DFT results

Calculations on InGaZnO4 (R3m) with Hf on 11.1% of the Zn sites (1.4×10²¹ cm⁻³) (crystal with Ga and Zn in separate layers, periodic array of neutral dopants, at the undoped r2SCAN lattice, no spin-orbit coupling) with HSE06 on r2SCAN geometries (remark: not checked against measurements) yield an EF − EC (rigid-band approximation, undoped host at the same electron concentration) of 1.896 eV and a N(EF) of the undoped host with rigid bands filled to the same electron concentration of 3e+21 per eV per cm³.

With r²SCAN, we obtain for an O atom (neighbours Zn at 2.02 Å (which has 4 O), In at 2.20 Å (6 O), In at 2.23 Å (5 O), In at 2.31 Å (6 O); 2.59 Å from the defect) at an O vacancy holding one H (charge -1; as H on metal; the missing O was bonded to 2 In and 2 Zn; nearest metals In at 2.0 Å, Zn at 2.0 Å, In at 2.5 Å, Zn at 2.8 Å and Ga at 3.6 Å) in amorphous InGaZnO₄ (remark: such values missed their lab check; a learned potential made the glass; it may ionize in a larger cell; metals trap two of the electrons, and in HSE06 such forms are almost never as stable as charge +1) a ¹⁷O quadrupolar coupling constant C_Q of 1.70 MHz and a ηQ of 0.60.

Calculations on an ordered monolayer of the carboxylic acid C5H10O2 (R-COOH → RCOO* + ½ H2, R = butyl) on bare Ru(0001) (5.29 molecules per nm², 1 per cell) with BEEF-vdW on rev-vdW-DF2 geometries (remark: this kind of calculation missed its lab check; such changes were mostly too negative) yield a work function change upon coating of -1.65 eV.

With HSE06 ΔSCF on r2SCAN geometries, we obtain for the fluorine-phosphorus pair (FO–PSi) in sinoite (disilicon dinitride oxide) (charge 0, atom: Si with 1 F at 1.59 Å and 3 N at 1.71 Å, 1.6 Å from the defect) (remark: such values missed their lab check; the frozen core may make Si's shifts 10 to 20% too large) a Si 2p core-electron binding energy shift (ΔCEBE) relative to the pristine lattice of 0.18 eV.

With ωB97M-V//ωB97X-D3(BJ), we obtain for gaseous Ru(CO)2(PH3) (name: dicarbonyl(phosphine)ruthenium) a Ru 4d component of the MO hosting the attached electron after geometry relaxation of the anion of 41 %, a C 2p component of the MO hosting the attached electron after geometry relaxation of the anion of 18 %, a Ru 5s component of the MO hosting the attached electron after geometry relaxation of the anion of 10 %, a P 3p component of the MO hosting the attached electron after geometry relaxation of the anion of 9 %, an O 2p component of the MO hosting the attached electron after geometry relaxation of the anion of 7 % and a P 3s component of the MO hosting the attached electron after geometry relaxation of the anion of 5 %.

With r2SCAN+rVV10, we obtain for Hf(OiPr)4 adsorbed on bare β-Mo2N(001) (coverage 0.69 per nm², intact) (remark: the surface is metastable, as it has a lower form) an E_def,surf of 0.56 eV, an E_def(adsorbate) of 3.36 eV, an adsorbate-surface interaction energy E_int at the adsorbed geometry of -8.70 eV and a non-local dispersion part of the adsorption energy of -1.73 eV.

With r2SCAN+rVV10//rev-vdW-DF2, we obtain for Al₄Ni₃ [Ia3̄d] a heat of formation at 298 K from harmonic phonons of -0.641 eV/atom.

With r2SCAN on HSE06 geometries, we obtain for La on Al's site in α-Al2O3 [R-3c] (charge +2, spin 1, about C1 symmetry, nucleus: O with 4 Al at 1.86 to 1.99 Å, 2.57 Å from the atom with the most spin) a ¹⁷O NQCC of 1.77 MHz and a spin-up minus spin-down electron count in the atom's Voronoi cell of 0.046 electrons.

Calculations on an In atom (bonded to 6 O; 3.88 Å from the defect) at an O vacancy holding one H (charge +1; as H on metal; the missing O was bonded to 4 In and 1 Zn; nearest metals Zn at 1.9 Å, In at 2.4 Å, In at 2.6 Å, In at 2.8 Å and In at 2.8 Å) in amorphous In-Zn-O with In:Zn = 5:1 with r²SCAN (remark: such values missed their lab check, which had only other elements; a learned potential made the glass) yield a ¹¹⁵In NQCC (C_Q) of 170 MHz and a ηQ of 0.62.

Calculations on titanium-doped HfO₂, antipolar orthorhombic phase (Pbca), dopant concentration 3.12% of cation sites (stress-free, one quasi-random Hf31TiO64 cell) with r2SCAN+rVV10 yield an average Bader charge of Ti of 2.36 e, an average Bader charge of Hf of 2.73 e and an average Bader charge of O of -1.36 e.

With B3LYP-D4/C-PCM, we obtain for the splitting of the germanium–hydrogen bond of Ge(SiH₃)₂(OH)–H (a cluster mimicking SiGe) by the OH⁻ anion in water (3 further explicit waters, etchant at 1 mol/L, associative path) (remark: this method missed its lab check; rough, as its top isn't a saddle; ωB97M-V's barriers for Ge and SiGe are far above those from measured etch rates) a G(top) − G(bottom) at 25 °C for the two points that set the ωB97M-V barrier of 114.4 kJ mol⁻¹.

With r2SCAN+rVV10, we obtain for Si₂Cl₆ on F-terminated monoclinic HfO₂(1̄11), 18.3 F per nm² (coverage 0.76 per nm², intact) (remark: the surface is metastable, as it has a lower form) an E_def,surf of 0.01 eV, an E_def(adsorbate) of 0.09 eV, an adsorbate-surface interaction energy E_int at the adsorbed geometry of -0.66 eV and a non-local dispersion part of the adsorption energy of -0.46 eV.

Calculations on the reaction TaCp(CO)2* → Ta(CO)2* + (Cp)* on Al-terminated Al3Ta(110) with optB88-vdW//rev-vdW-DF2 (remark: this method puts whole depositions too far uphill) yield a ΔE_rxn (species adsorbed separately) of 1.15 eV.

Calculations on Ce-doped tetragonal HfO₂ (P42/nmc) with 25% of the cation sites substituted (stress-free, one quasi-random Hf24Ce8O64 cell) with HSE06 on r2SCAN+rVV10 geometries (remark: not checked against measurements; the tetragonal cell is distorted, and is tetragonal only on average) yield a highest occupied level relative to that of the polar Pca2_1 phase, aligned at the anions of -0.06 eV and a CBM position referenced to the CBM of the polar Pca21 phase, using anion alignment of -0.09 eV.

Calculations on a Ga atom (bonded to 5 O; 3.87 Å from the defect) at an O vacancy holding two H (charge 0; as two H on metals; the missing O was bonded to 3 In and 1 Zn; nearest metals In at 1.9 Å, In at 2.5 Å, In at 2.5 Å, Zn at 2.6 Å and In at 3.6 Å) in amorphous In-Ga-Zn oxide (In:Ga:Zn = 5:1:3) with LAK on r2SCAN geometries (remark: such values missed their lab check; a learned potential made the glass) yield a C_Q(⁷¹Ga) of -18.0 MHz.

With r2SCAN on r2SCAN+rVV10 geometries, we obtain for a C atom (bonded to 3 H and Si; C-Si 1.84 Å) of intact adsorbed SiMe2(NMe2)2 on dried non-crystalline SiO₂ with strained, surface-exposed Si and free OH at an areal density of 1.4 nm⁻² (coverage 0.69 per nm²) (remark: one small patch, and a learned potential made the glass; the surface is metastable, as it has a lower form) a Bader charge on C in the ground state of -0.82 e, a Bader charge of C with the core hole (hole charge included) of -1.46 e and a Bader electron gain ΔN of the adsorbate in response to core ionization (overestimates the transferred charge) of 0.07.

Calculations on a single F-for-O substitution in an amorphous oxide with cation composition In:Ga:Zn = 2:1:1 (at an O site originally bonded to Ga at 1.87 Å, In at 2.05 Å, In at 2.14 Å) with HSE06 (relaxed in HSE06) (remark: a learned potential made the glass; not checked against measurements; one site in one model; includes a lasting rearrangement of the glass) yield a (+1/−1) CTL below the CBM of -0.40 eV.

With PW6B95-D3(BJ)//ωB97X-D3(BJ), we obtain for the gas-phase ligand exchange HfF4 + SiH2Cl2 → HfHF3 + SiHCl2F (remark: not checked against measurements) a ΔH_rxn at 298 K of 71.2 kJ mol⁻¹.

Calculations on Si-for-Ru substitution at the Σ7 (321)[1̄11] STGB of CsCl-type RuAl (one solute atom per 1.00 nm²) with PBEsol (remark: not checked against measurements) yield a min E_seg vs. substitutional solute in bulk RuAl (E_seg < 0: segregation favored) of -1.16 eV.

Calculations on the reaction Ti(Cp)* → Ti* + (Cp)* on Si-terminated C49-TiSi2(021) (axes a < c < b) with r2SCAN+rVV10//rev-vdW-DF2 (remark: the same calculation in rev-vdW-DF2 missed its lab check; no saddle, and the path may rise further) yield an E_max(proposed path) − E(adsorbed reactant) of 2.47 eV.

With rev-vdW-DF2, we obtain for a single Hf dopant replacing a host atom 5.2 Å under the Rh(110) surface (remark: this method missed its lab check on pure metals) a substitution energy E_sub (Hf on the Rh site, elemental solid reference states) of -2.50 eV.

With RPBE//rev-vdW-DF2, we obtain for an adlayer of CH3 on Mo(110) (1.12 nm² cell) an average adsorption energy per adsorbate at a coverage of 10.7 nm⁻² (negative if bound) of -1.25 eV.

Calculations on Li/Zr co-substituted wurtzite GaN with cation-site fractions of 4.17% Li and 8.33% Zr (stress-free, one quasi-random Ga42Zr4Li2N48 cell, lowest unconstrained path found for polarization reversal in 48 formula units) with HSE06 on r2SCAN+rVV10 geometries (remark: not checked against measurements) yield a polarization reversal barrier of 85.3 meV per formula unit.

With PBEsol on rescaled r2SCAN geometries, we obtain for a free-standing 0.42 nm thick (110) film of IrAl [Pm-3m] (2 atomic layers, 300 K, current along [001]) (remark: not checked against measurements) a ballistic conductance per unit width of 5.68 G₀/nm, a ballistic conductance normalised to cross-sectional area of 1.04 ×10¹⁵ S/m², a ballistic conductance per area normalized to the bulk value of 3.04 and a conductivity relative to bulk at the same constant relaxation time of 2.10.